Relaxed structures from a DFT study of Al on Si's site next to Zr on Si's site in SiO2 (P3221)

They can include metastable forms and reference structures, such as a clean host or a free molecule. Learned potentials proposed many of the starting structures, and made any amorphous part.

A periodic cell (AlO96Si46Zr, net moment 1 μB), relaxed in HSE06:
144
Lattice="-12.4556 4.3147 0 -2.4911 -12.9442 0 7.4733 4.3147 10.9336" pbc="T T T"
Si -8.618 -6.371 0.029
Si -11.181 -2.069 0.015
Si -6.184 -2.053 0.006
Si -8.639 2.132 0.126
Al -13.69 -5.923 0.195
O -12.036 -6.133 0.554
O -12.158 2.464 0.621
O -4.708 -10.416 0.714
O -7.191 -6.058 0.708
O -2.281 -6.087 0.661
O -4.743 -1.868 0.704
O -9.769 -1.778 0.733
O -7.183 2.356 0.749
O -4.733 -6.821 1.122
O -12.26 -2.542 1.12
O -7.263 -2.504 1.116
O -2.228 -2.531 1.112
O -4.671 1.7 1.106
O -9.619 -6.872 1.188
O -9.706 1.612 1.222
O -2.213 -10.983 1.396
Si -11.101 -6.581 1.769
Si -1.246 -6.594 1.79
Si -6.15 -6.549 1.838
Si -3.661 -2.283 1.827
Si -8.684 -2.245 1.829
Si -6.081 1.938 1.839
Si -11.157 2 1.817
Si -3.722 -10.839 1.92
O -1.764 -7.978 2.451
O -11.65 -7.925 2.481
O -6.656 -7.913 2.533
O -9.153 -3.613 2.532
O 0.719 -3.637 2.517
O -4.128 -3.622 2.595
O -6.561 0.589 2.57
O -1.716 0.713 2.554
O -11.028 -5.42 2.902
O -8.553 -1.087 2.943
O -3.547 -1.105 2.923
O 1.42 -1.101 2.871
O -5.948 3.118 2.917
O -1.1 -5.479 2.955
O -6.012 -5.402 2.966
O -3.708 -9.68 3.051
Si -7.579 -8.668 3.618
Si -2.66 -8.608 3.648
Si -10.078 -4.347 3.629
Si -10.114 4.337 3.58
Si -0.153 -4.374 3.652
Si -5.1 -4.297 3.697
Si -7.602 -0.001 3.652
Si -2.621 -0.017 3.663
O -8.632 -7.641 4.276
O 1.402 1.12 4.295
O -8.516 1.16 4.289
O -3.522 -7.452 4.352
O -10.994 -3.269 4.399
O -1.072 -3.286 4.4
O -6.054 -3.191 4.389
O -3.554 1.063 4.409
O -1.686 -9.304 4.73
O -9.122 -5.08 4.701
O 0.844 -5.057 4.72
O -1.643 -0.731 4.727
O -9.207 3.65 4.721
O -6.748 -0.687 4.826
O -4.14 3.621 4.752
O -4.211 -4.983 4.859
Si -8.701 -6.474 5.382
Si -8.668 2.308 5.416
Si 1.288 2.265 5.423
Si -3.694 -6.358 5.517
Si 1.333 -6.394 5.477
Si -1.158 -2.077 5.464
Si -6.166 -2.019 5.497
Si -3.694 2.256 5.489
O -7.229 -6.316 6.013
O -4.702 -1.683 6.083
O 2.711 2.516 6.138
O -7.239 2.636 6.085
O -2.278 -6.092 6.235
O -9.694 -1.803 6.182
O 0.27 -1.82 6.159
O -2.284 2.51 6.223
O 0.222 1.801 6.54
O -7.26 6.076 6.539
O -4.752 -6.908 6.611
O 0.244 -6.811 6.592
O -2.227 -2.48 6.597
O 2.759 -2.503 6.559
O -4.794 1.824 6.585
O -7.162 -2.468 6.699
Si -6.252 -6.8 7.193
Si -3.665 -2.155 7.226
Si -6.247 2.075 7.229
Si -1.171 -6.549 7.316
Si 1.343 -2.253 7.287
Si -8.636 -2.215 7.335
Si -1.172 2.062 7.301
Si 3.785 2.065 7.255
O -6.841 0.701 7.805
O -4.26 -3.477 7.92
O -4.241 4.757 7.857
O -1.639 -7.907 8.04
O -9.079 -3.618 7.994
O 0.874 -3.615 8.012
O -1.613 0.705 8.044
O 3.296 0.728 8.005
O 3.96 3.24 8.345
O -6.307 -5.698 8.367
O -1.027 -5.382 8.416
O 1.456 -1.086 8.395
O -3.542 -1.023 8.36
O -1.006 3.225 8.404
O 3.878 -5.388 8.473
O -6.151 3.12 8.457
Si 2.423 -8.639 9.085
Si -0.066 -4.305 9.128
Si -2.583 0.013 9.131
Si 2.344 0.048 9.114
Si -7.693 0.154 9.067
Si -5.156 4.219 9.082
Si -0.093 4.327 9.134
Zr -5.371 -4.291 9.242
O 3.775 -3.023 9.667
O 1.502 -7.533 9.8
O -0.997 -3.205 9.841
O -3.529 1.103 9.834
O 1.369 1.151 9.772
O -6.04 5.382 9.765
O -1.074 5.402 9.832
O -6.704 -2.924 9.984
O 0.84 -5.033 10.246
O -1.686 -0.718 10.25
O -6.703 -0.249 10.247
O -4.208 3.594 10.224
O 5.834 3.578 10.195
O 3.243 -0.572 10.304
O 0.835 3.657 10.272
O -4.191 -5.081 10.517
Si 1.355 -6.396 10.93
Si 3.747 -1.983 10.904
Si 6.305 2.208 10.9

A periodic cell (AlO96Si46Zr, charge -1), relaxed in HSE06:
144
Lattice="-12.4556 4.3147 0 -2.4911 -12.9442 0 7.4733 4.3147 10.9336" pbc="T T T"
Si -8.639 -6.377 0.036
Si -11.209 -2.115 0.02
Si -6.185 -2.052 0
Al -13.699 -6.077 0.095
Si -8.636 2.181 0.092
O -12.041 -6.071 0.592
O -12.161 2.427 0.647
O -4.693 -10.35 0.699
O -7.202 -6.067 0.702
O -2.291 -6.092 0.676
O -4.75 -1.862 0.708
O -9.783 -1.829 0.717
O -7.158 2.368 0.695
O -4.745 -6.836 1.113
O -12.274 -2.559 1.145
O -7.267 -2.513 1.102
O -2.232 -2.539 1.095
O -4.652 1.716 1.087
O -9.63 -6.86 1.206
O -9.672 1.642 1.215
O -2.197 -10.922 1.431
Si -11.124 -6.562 1.779
Si -6.158 -6.552 1.832
Si -1.26 -6.594 1.813
Si -8.689 -2.26 1.817
Si -3.653 -2.28 1.82
Si -6.075 1.946 1.796
Si -11.125 1.997 1.819
Si -3.689 -10.786 1.902
O -11.651 -7.915 2.5
O -6.669 -7.904 2.545
O -1.798 -7.927 2.536
O 0.797 -3.658 2.529
O -9.14 -3.619 2.544
O -6.569 0.595 2.522
O -1.756 0.761 2.494
O -4.119 -3.62 2.587
O -11.012 -5.431 2.947
O -6.011 -5.392 2.945
O -1.09 -5.44 2.939
O -8.555 -1.084 2.911
O -3.529 -1.104 2.916
O 1.433 -1.113 2.886
O -5.955 3.113 2.891
O -3.766 -9.657 3.074
Si -7.6 -8.676 3.612
Si -10.06 -4.353 3.648
Si -0.122 -4.363 3.644
Si -7.597 0.002 3.613
Si -2.603 0.013 3.622
Si -10.106 4.332 3.59
Si -2.704 -8.615 3.685
Si -5.092 -4.297 3.685
O -8.673 -7.662 4.26
O 1.406 1.091 4.335
O -8.514 1.153 4.267
O -3.574 -7.488 4.431
O -10.966 -3.269 4.422
O -6.039 -3.185 4.373
O -1.024 -3.243 4.367
O -3.548 1.055 4.411
O -9.087 -5.082 4.709
O 0.836 -5.065 4.736
O -1.57 -0.679 4.652
O -9.187 3.638 4.726
O -1.722 -9.332 4.752
O -4.208 -4.993 4.839
O -6.726 -0.678 4.776
O -4.174 3.604 4.752
Si -8.702 -6.495 5.371
Si -1.11 -2.018 5.412
Si 1.268 2.247 5.445
Si -8.659 2.286 5.41
Si 1.34 -6.394 5.497
Si -6.153 -2.003 5.473
Si -3.7 2.248 5.487
Si -3.71 -6.348 5.553
O -7.216 -6.399 5.97
O 0.314 -1.775 6.124
O -4.695 -1.651 6.06
O -7.231 2.582 6.093
O -2.272 -6.085 6.229
O -9.7 -1.788 6.211
O -2.291 2.52 6.22
O 2.686 2.516 6.17
O 2.765 -2.529 6.55
O -2.185 -2.383 6.538
O -7.269 6.081 6.53
O 0.24 -6.824 6.599
O -7.172 -2.449 6.647
O -4.785 1.803 6.594
O 0.203 1.773 6.564
O -4.753 -6.843 6.685
Si -6.282 -6.795 7.222
Si -3.646 -2.184 7.176
Si -6.238 2.039 7.247
Si -1.177 -6.553 7.314
Si -8.615 -2.211 7.345
Si 1.351 -2.245 7.27
Si -1.197 2.051 7.309
Si 3.786 2.074 7.264
O -4.149 -3.589 7.727
O -6.8 0.67 7.856
O -4.223 4.73 7.865
O -1.656 -7.912 8.032
O -9.064 -3.624 7.98
O 0.834 -3.592 7.99
O -1.672 0.699 8.041
O 3.32 0.733 8.023
O 3.973 3.252 8.348
O -6.453 -5.697 8.361
O -1.029 -5.389 8.415
O -3.546 -1.099 8.369
O 1.478 -1.083 8.382
O -6.155 3.116 8.45
O -1.018 3.212 8.413
O 3.882 -5.387 8.48
Si 2.452 -8.634 9.085
Zr -5.339 -4.282 9.114
Si -0.079 -4.299 9.12
Si -2.622 -0.028 9.129
Si 2.358 0.045 9.119
Si -7.672 0.123 9.118
Si -5.151 4.202 9.082
Si -0.11 4.327 9.133
O 3.784 -3.017 9.652
O 1.539 -7.519 9.798
O -1.014 -3.213 9.849
O -6.435 -2.927 9.76
O -3.577 1.054 9.838
O 1.377 1.15 9.767
O -6.032 5.364 9.769
O -1.084 5.402 9.828
O 0.848 -5.02 10.222
O -1.689 -0.723 10.244
O -4.22 3.553 10.227
O 5.841 3.566 10.197
O 3.24 -0.58 10.316
O -6.756 -0.271 10.341
O 0.831 3.654 10.263
O -4.175 -5.049 10.489
Si 1.385 -6.371 10.92
Si 3.747 -2 10.903
Si 6.32 2.2 10.897

A periodic cell (AlO96Si46Zr, net moment 1 μB), relaxed in DD-r2SCAN (41.7% exact exchange):
144
Lattice="-12.2604 4.2471 0 -2.4521 -12.7414 0 7.3562 4.2471 10.7833" pbc="T T T"
Si -5.994 -10.5 0.013
Si -8.481 -6.253 0.024
Si -11 -2.015 0.011
Si -6.071 -1.988 0.009
Si -8.472 2.134 0.123
Al -13.508 -5.824 0.244
O -11.853 -6.137 0.472
O -2.213 -5.978 0.625
O -11.918 2.452 0.59
O -4.573 -10.223 0.68
O -7.052 -5.966 0.675
O -4.622 -1.813 0.661
O -9.578 -1.749 0.686
O -7.008 2.329 0.704
O -4.626 -6.714 1.137
O -12.038 -2.506 1.13
O -7.102 -2.454 1.138
O -2.147 -2.474 1.135
O -4.535 1.689 1.145
O -9.451 -6.782 1.18
O -9.501 1.605 1.23
O -2.143 -10.775 1.487
Si -10.94 -6.527 1.716
Si -6.05 -6.469 1.818
Si -1.225 -6.506 1.768
Si -3.59 -2.255 1.805
Si -8.537 -2.23 1.803
Si -5.963 1.888 1.824
Si -10.959 1.953 1.793
Si -3.652 -10.657 1.925
O -1.772 -7.882 2.392
O -11.483 -7.85 2.437
O -9.029 -3.601 2.449
O 0.703 -3.628 2.425
O -6.578 -7.83 2.468
O -4.093 -3.598 2.513
O -6.481 0.538 2.498
O -1.729 0.689 2.487
O -10.912 -5.354 2.824
O -1.105 -5.42 2.944
O -8.446 -1.111 2.943
O -3.513 -1.124 2.934
O 1.379 -1.131 2.889
O -5.881 3.026 2.935
O -5.945 -5.355 2.964
O -3.726 -9.529 3.07
Si -9.973 -4.284 3.545
Si -7.486 -8.534 3.583
Si -2.661 -8.463 3.605
Si -0.169 -4.294 3.587
Si -5.046 -4.222 3.641
Si -7.506 -0.003 3.604
Si -2.607 -0.002 3.62
Si -9.979 4.263 3.555
O -8.516 -7.483 4.203
O 1.359 1.127 4.236
O -8.402 1.175 4.202
O -3.485 -7.274 4.269
O -10.868 -3.173 4.267
O -1.065 -3.166 4.274
O -5.988 -3.1 4.292
O -3.535 1.087 4.329
O -1.691 -9.123 4.697
O -9.048 -4.976 4.653
O 0.807 -4.928 4.687
O -1.621 -0.652 4.7
O -9.073 3.629 4.71
O -4.096 3.612 4.738
O -4.157 -4.843 4.821
O -6.654 -0.633 4.796
Si -8.563 -6.341 5.317
Si 1.32 -6.274 5.38
Si -3.621 -6.211 5.447
Si -6.052 -1.963 5.42
Si -1.103 -2.003 5.371
Si -8.506 2.288 5.351
Si -3.617 2.25 5.427
Si 1.281 2.259 5.361
O -7.09 -6.173 5.913
O -9.496 -1.785 6.034
O 0.337 -1.788 6.022
O -4.578 -1.659 5.964
O 2.718 2.504 6.023
O -7.063 2.588 5.971
O -2.197 -5.967 6.125
O -2.19 2.482 6.101
O 0.285 -6.711 6.522
O 2.779 -2.467 6.518
O -2.121 -2.426 6.527
O 0.277 1.786 6.515
O -7.101 5.989 6.503
O -4.645 -6.771 6.551
O -7.001 -2.425 6.643
O -4.657 1.8 6.557
Si -6.145 -6.677 7.099
Si -3.571 -2.148 7.108
Si -6.123 2.032 7.142
Si -1.135 -6.468 7.213
Si -8.492 -2.192 7.218
Si 1.345 -2.238 7.186
Si -1.139 2.013 7.212
Si 3.734 2.027 7.166
O -4.161 -3.491 7.734
O -6.732 0.669 7.689
O -4.193 4.684 7.73
O -8.962 -3.584 7.847
O -1.642 -7.83 7.874
O 0.844 -3.598 7.863
O -1.618 0.652 7.893
O 3.213 0.689 7.86
O -6.212 -5.606 8.287
O -3.51 -1.066 8.281
O 1.402 -1.101 8.312
O -1.028 3.136 8.346
O 3.872 3.165 8.285
O -1.012 -5.354 8.35
O 3.788 -5.314 8.356
O -6.075 3.064 8.368
Si -7.594 0.152 8.941
Si 2.364 -8.486 8.968
Si -0.08 -4.236 9.006
Si -2.575 0.008 9.004
Si 2.278 0.051 8.989
Si -5.095 4.175 8.96
Si -0.116 4.264 9.006
Zr -5.265 -4.19 9.108
O 3.698 -2.951 9.518
O 1.465 -7.356 9.642
O 1.326 1.173 9.615
O -5.964 5.348 9.611
O -1.006 -3.111 9.655
O -3.509 1.119 9.659
O -1.067 5.372 9.663
O -6.688 -2.838 9.792
O -1.687 -0.664 10.15
O -6.618 -0.245 10.119
O -4.159 3.582 10.112
O 5.74 3.582 10.092
O 0.816 -4.894 10.157
O 3.171 -0.532 10.185
O 0.808 3.648 10.16
O -4.108 -4.946 10.406
Si 3.695 -1.931 10.756
Si 6.226 2.213 10.758

A periodic cell (AlO96Si46Zr, charge -1), relaxed in DD-r2SCAN (41.7% exact exchange):
144
Lattice="-12.2604 4.2471 0 -2.4521 -12.7414 0 7.3562 4.2471 10.7833" pbc="T T T"
Si -5.983 -10.49 0.003
Si -8.502 -6.253 0.04
Si -11.023 -2.054 0.02
Si -6.076 -1.982 0.007
Al -13.48 -5.947 0.104
Si -8.481 2.191 0.096
O -11.824 -5.969 0.558
O -2.222 -5.966 0.646
O -11.924 2.397 0.61
O -4.572 -10.185 0.667
O -7.055 -5.974 0.662
O -9.587 -1.796 0.676
O -4.631 -1.803 0.666
O -6.997 2.353 0.655
O -4.633 -6.725 1.136
O -7.105 -2.465 1.133
O -2.155 -2.495 1.117
O -4.534 1.702 1.13
O -9.452 -6.746 1.223
O -12.048 -2.508 1.161
O -9.472 1.627 1.231
O -2.12 -10.755 1.449
Si -10.95 -6.473 1.758
Si -6.057 -6.469 1.81
Si -1.235 -6.496 1.792
Si -3.586 -2.253 1.796
Si -8.541 -2.244 1.798
Si -10.933 1.949 1.797
Si -5.972 1.904 1.786
Si -3.613 -10.639 1.883
O -11.495 -7.819 2.444
O -1.733 0.709 2.432
O -6.589 -7.822 2.475
O -1.797 -7.824 2.475
O -9.016 -3.608 2.47
O -4.091 -3.593 2.509
O 0.776 -3.641 2.457
O -6.505 0.554 2.454
O -10.877 -5.371 2.94
O -1.097 -5.377 2.94
O -5.954 -5.341 2.943
O -8.45 -1.109 2.923
O -3.491 -1.118 2.92
O 1.388 -1.13 2.891
O -5.899 3.031 2.91
O -3.723 -9.541 3.063
Si -7.512 -8.532 3.573
Si -2.687 -8.472 3.64
Si -9.937 -4.274 3.598
Si -0.145 -4.277 3.596
Si -5.045 -4.224 3.633
Si -7.509 0.004 3.573
Si -2.588 0.024 3.58
Si -9.975 4.268 3.555
O -8.558 -7.486 4.179
O -8.412 1.166 4.192
O -3.554 -7.334 4.345
O -10.821 -3.151 4.31
O -5.973 -3.094 4.286
O -1.031 -3.123 4.253
O -3.525 1.098 4.304
O 1.353 1.106 4.266
O -1.711 -9.141 4.724
O -8.987 -4.951 4.694
O 0.791 -4.92 4.726
O -6.631 -0.618 4.748
O -1.581 -0.606 4.655
O -9.057 3.622 4.703
O -4.137 3.601 4.735
O -4.158 -4.869 4.796
Si -8.556 -6.357 5.31
Si -1.084 -1.954 5.345
Si -8.513 2.273 5.348
Si 1.327 -6.256 5.423
Si -6.045 -1.944 5.404
Si -3.633 2.245 5.416
Si 1.262 2.242 5.383
Si -3.645 -6.218 5.479
O -7.066 -6.269 5.865
O 0.349 -1.742 6.014
O -4.578 -1.625 5.954
O -7.073 2.538 5.988
O -2.197 -5.981 6.11
O -9.507 -1.744 6.095
O -2.21 2.49 6.1
O 2.696 2.49 6.053
O 0.278 -6.719 6.542
O 2.762 -2.479 6.508
O -2.108 -2.365 6.488
O -4.665 1.769 6.544
O 0.249 1.769 6.532
O -7.104 5.987 6.492
O -4.648 -6.72 6.629
O -7.021 -2.4 6.594
Si -6.175 -6.692 7.125
Si -3.575 -2.178 7.082
Si -1.149 -6.471 7.215
Si 1.336 -2.224 7.183
Si -6.123 1.989 7.157
Si -1.171 2.011 7.22
Si 3.741 2.027 7.175
Si -8.471 -2.177 7.252
O -4.104 -3.574 7.593
O -6.702 0.631 7.74
O -4.176 4.635 7.731
O -1.66 -7.83 7.88
O -8.946 -3.582 7.85
O 0.799 -3.57 7.859
O -1.671 0.656 7.896
O 3.239 0.687 7.882
O -6.381 -5.631 8.278
O -1.032 -5.349 8.344
O -3.511 -1.127 8.291
O 1.413 -1.091 8.312
O -1.048 3.138 8.35
O 3.887 3.172 8.282
O 3.789 -5.309 8.395
O -6.074 3.041 8.365
Si 2.389 -8.487 8.973
Zr -5.291 -4.196 9.007
Si -0.107 -4.23 9.006
Si -2.609 -0.026 9.007
Si -7.577 0.135 9.004
Si 2.287 0.053 9.001
Si -5.09 4.148 8.96
Si -0.142 4.273 9.012
O 3.704 -2.925 9.502
O 1.483 -7.36 9.647
O -6.381 -2.823 9.607
O 1.333 1.183 9.61
O -5.965 5.317 9.609
O -1.036 -3.126 9.683
O -3.552 1.077 9.669
O -1.085 5.385 9.661
O 0.811 -4.895 10.134
O -1.683 -0.664 10.143
O -4.165 3.547 10.118
O 5.738 3.558 10.097
O 3.16 -0.528 10.21
O -6.677 -0.216 10.24
O 0.786 3.649 10.162
O -4.12 -4.907 10.395
Si 3.696 -1.936 10.761
Si 6.235 2.191 10.752

A periodic cell (AlO96Si46Zr, net moment 1 μB), relaxed in r2SCAN:
144
Lattice="-12.2978 4.2601 0 -2.4596 -12.7802 0 7.3787 4.2601 10.8319" pbc="T T T"
Si -8.503 -6.253 0.022
Si -11.02 -2.014 0.009
Si -6.087 -1.983 0.005
Si -8.503 2.165 0.1
Al -13.47 -5.823 0.161
O -4.578 -10.248 0.638
O -11.821 -5.965 0.565
O -7.034 -5.984 0.63
O -2.193 -5.965 0.626
O -4.612 -1.798 0.635
O -11.946 2.438 0.577
O -9.566 -1.76 0.658
O -7.01 2.353 0.658
O -9.44 -6.777 1.229
O -4.605 -6.743 1.178
O -12.038 -2.509 1.164
O -7.088 -2.484 1.17
O -2.141 -2.524 1.156
O -9.504 1.609 1.244
O -4.535 1.701 1.177
O -2.123 -10.874 1.398
Si -10.939 -6.508 1.782
Si -6.067 -6.5 1.818
Si -1.208 -6.516 1.784
Si -8.549 -2.254 1.812
Si -3.605 -2.283 1.805
Si -10.984 1.948 1.798
Si -5.997 1.901 1.823
Si -3.666 -10.74 1.873
O -11.521 -7.882 2.411
O -6.604 -7.887 2.444
O -1.755 -7.913 2.401
O 0.729 -3.666 2.44
O -1.728 0.633 2.435
O -9.051 -3.644 2.45
O -4.134 -3.641 2.498
O -6.52 0.528 2.483
O 1.364 -1.138 2.908
O -10.911 -5.417 2.988
O -6.013 -5.388 2.991
O -1.118 -5.439 2.992
O -3.544 -1.154 2.961
O -8.493 -1.133 2.975
O -5.957 3.042 2.957
O -3.649 -9.631 3.051
Si -7.541 -8.546 3.585
Si -2.647 -8.494 3.625
Si -9.971 -4.276 3.618
Si -0.172 -4.293 3.622
Si -7.544 -0.002 3.618
Si -2.627 -0.006 3.615
Si -10.012 4.284 3.556
Si -5.088 -4.247 3.657
O -8.572 -7.456 4.179
O -8.456 1.191 4.206
O 1.34 1.158 4.21
O -3.555 -7.338 4.272
O -10.888 -3.134 4.292
O -6.027 -3.106 4.315
O -1.091 -3.139 4.271
O -3.56 1.128 4.278
O -1.636 -0.609 4.738
O -9.103 3.672 4.743
O -1.677 -9.118 4.754
O -9.015 -4.912 4.758
O -4.176 -4.87 4.839
O 0.798 -4.894 4.768
O -6.673 -0.61 4.829
O -4.138 3.649 4.764
Si -8.562 -6.34 5.346
Si 1.338 -6.26 5.437
Si -1.113 -1.983 5.399
Si -8.537 2.306 5.376
Si -3.637 2.264 5.428
Si 1.295 2.265 5.387
Si -3.634 -6.252 5.465
Si -6.066 -1.957 5.455
O -7.053 -6.226 5.897
O 0.35 -1.756 6.032
O -4.573 -1.64 5.982
O 2.755 2.49 6.033
O -7.073 2.603 5.987
O -2.17 -6.011 6.093
O -9.499 -1.748 6.084
O -2.184 2.502 6.086
O -4.621 -6.808 6.627
O 0.318 -6.743 6.596
O 2.793 -2.477 6.564
O -2.112 -2.432 6.581
O -4.66 1.767 6.576
O 0.289 1.77 6.55
O -7.08 5.994 6.551
O -7.003 -2.426 6.704
Si -6.154 -6.733 7.136
Si -1.142 -6.506 7.239
Si -3.592 -2.181 7.153
Si 1.338 -2.242 7.219
Si -6.138 2.014 7.169
Si -1.155 2.003 7.228
Si 3.766 2.007 7.199
Si -8.507 -2.193 7.286
O -4.194 -3.555 7.724
O -6.764 0.635 7.706
O -4.196 4.637 7.74
O -1.659 -7.888 7.887
O -8.986 -3.612 7.889
O 0.813 -3.623 7.873
O -1.658 0.62 7.882
O 3.242 0.645 7.882
O -6.319 -5.674 8.337
O 3.865 3.151 8.335
O -1.071 -5.379 8.392
O -3.552 -1.116 8.368
O 1.381 -1.115 8.378
O -6.097 3.033 8.426
O -1.065 3.121 8.392
O 3.779 -5.337 8.455
Si 2.355 -8.521 9.016
Si -0.124 -4.245 9.036
Si -2.603 0 9.041
Si 2.279 0.051 9.035
Si -7.626 0.167 8.999
Si -5.113 4.173 8.998
Si -0.145 4.273 9.041
Zr -5.349 -4.216 9.128
O 3.69 -2.923 9.549
O 1.316 1.203 9.627
O -6.011 5.361 9.623
O 1.422 -7.38 9.667
O -1.061 -3.107 9.684
O -3.548 1.137 9.676
O -1.108 5.407 9.672
O -6.594 -2.848 9.881
O 0.791 -4.888 10.204
O -1.677 -0.624 10.207
O -6.641 -0.161 10.212
O -4.165 3.622 10.183
O 5.73 3.599 10.174
O 0.782 3.682 10.228
O 3.17 -0.499 10.27
O -4.135 -4.925 10.45
Si 1.343 -6.265 10.829
Si 3.716 -1.917 10.82
Si 6.24 2.205 10.803

A periodic cell (AlO96Si46Zr, charge -1), relaxed in r2SCAN:
144
Lattice="-12.2978 4.2601 0 -2.4596 -12.7802 0 7.3787 4.2601 10.8319" pbc="T T T"
Si -5.999 -10.51 0.008
Si -8.526 -6.265 0.036
Si -11.047 -2.047 0.019
Si -6.088 -1.975 0.005
Al -13.509 -5.965 0.101
Si -8.497 2.213 0.096
O -11.837 -5.97 0.549
O -4.558 -10.209 0.646
O -7.051 -5.992 0.634
O -2.206 -5.965 0.635
O -4.619 -1.784 0.644
O -11.936 2.413 0.594
O -6.988 2.369 0.634
O -9.586 -1.792 0.657
O -2.139 -2.513 1.143
O -9.458 -6.772 1.249
O -4.621 -6.759 1.164
O -12.06 -2.517 1.186
O -7.096 -2.486 1.16
O -4.521 1.709 1.172
O -9.474 1.624 1.252
O -2.101 -10.819 1.46
Si -10.978 -6.498 1.77
Si -6.074 -6.505 1.814
Si -1.233 -6.518 1.803
Si -8.557 -2.264 1.807
Si -3.595 -2.268 1.802
Si -10.957 1.946 1.805
Si -5.988 1.906 1.801
Si -3.612 -10.692 1.882
O -11.531 -7.868 2.44
O -6.53 0.532 2.449
O -11.517 0.578 2.448
O -1.743 0.676 2.412
O -6.617 -7.879 2.461
O -1.803 -7.87 2.467
O -9.044 -3.651 2.458
O -4.119 -3.633 2.485
O 1.374 -1.151 2.927
O -10.932 -5.404 2.982
O -6.004 -5.378 2.973
O -1.122 -5.405 2.98
O -8.492 -1.134 2.961
O -3.523 -1.145 2.962
O -5.957 3.03 2.953
O -3.74 -9.598 3.086
Si -7.553 -8.554 3.591
Si -9.981 -4.281 3.615
Si -0.157 -4.282 3.614
Si -5.076 -4.241 3.64
Si -7.539 0.001 3.595
Si -2.607 0.025 3.593
Si -10.012 4.28 3.576
Si -2.704 -8.502 3.654
O -8.603 -7.479 4.182
O -1.058 -3.101 4.24
O -8.459 1.18 4.198
O -3.595 -7.351 4.342
O -10.88 -3.128 4.294
O -6.015 -3.092 4.281
O -3.562 1.121 4.292
O 1.335 1.121 4.272
O -9.025 -4.927 4.749
O -1.591 -0.569 4.704
O -9.083 3.658 4.75
O -1.715 -9.142 4.767
O -4.171 -4.862 4.824
O 0.781 -4.896 4.78
O -6.647 -0.594 4.794
O -4.16 3.639 4.776
Si -8.575 -6.354 5.339
Si 1.333 -6.259 5.445
Si -6.058 -1.947 5.43
Si -1.08 -1.943 5.367
Si -8.531 2.286 5.378
Si -3.64 2.26 5.436
Si 1.274 2.258 5.412
Si -3.653 -6.231 5.497
O -7.06 -6.264 5.87
O 0.381 -1.736 6.013
O -4.569 -1.635 5.967
O -7.067 2.552 6
O -2.178 -5.994 6.107
O -9.513 -1.736 6.097
O -2.19 2.51 6.098
O 2.735 2.507 6.059
O -2.081 -2.378 6.543
O 0.304 -6.756 6.591
O 2.796 -2.495 6.565
O -7.024 -2.425 6.64
O -4.65 1.757 6.593
O 0.278 1.771 6.591
O -7.093 5.999 6.552
O -4.639 -6.741 6.679
Si -3.574 -2.203 7.118
Si -6.189 -6.711 7.156
Si -1.149 -6.506 7.242
Si 1.341 -2.24 7.215
Si -6.13 1.982 7.192
Si 3.759 2.02 7.211
Si -8.496 -2.192 7.283
Si -1.174 2.01 7.251
O -4.097 -3.626 7.609
O -4.191 4.633 7.746
O -6.721 0.605 7.761
O -1.675 -7.888 7.886
O -8.991 -3.614 7.867
O 0.79 -3.608 7.871
O -1.686 0.631 7.904
O 3.246 0.653 7.892
O -6.424 -5.656 8.331
O -1.06 -5.39 8.402
O 3.779 -5.338 8.448
O -3.543 -1.155 8.353
O 1.384 -1.109 8.37
O -6.103 3.034 8.423
O -1.088 3.134 8.41
O 3.872 3.158 8.351
Si 2.377 -8.512 9.019
Zr -5.302 -4.217 9.045
Si -0.125 -4.246 9.045
Si -2.63 -0.027 9.046
Si -7.607 0.132 9.047
Si 2.281 0.05 9.04
Si -5.112 4.165 9
Si -0.161 4.288 9.049
O 3.7 -2.923 9.533
O -6.4 -2.82 9.627
O 1.322 1.207 9.631
O -6.007 5.348 9.634
O 1.452 -7.37 9.678
O -1.073 -3.124 9.702
O -3.585 1.097 9.692
O -1.109 5.43 9.678
O 0.806 -4.882 10.201
O -1.687 -0.637 10.206
O -4.171 3.592 10.182
O 5.753 3.598 10.167
O 0.775 3.686 10.227
O 3.162 -0.511 10.274
O -6.697 -0.202 10.3
O -4.125 -4.886 10.471
Si 3.713 -1.935 10.813
Si 6.259 2.207 10.801
